MgMo2O4 (Fd-3m, no. 227) | r2SCAN+U+rVV10 | calculated E_g: 3.1 eV
KNa2ScI6 (R3, no. 146) | HSE06 | calculated E_g: 3.7 eV
Ta2Ni2Be15 (R-3m, no. 166) | r2SCAN | calculated E_g: 0.0 eV
Ga2SnBi2 (C2/m) | r2SCAN+rVV10 | calculated E_g: 0.0 eV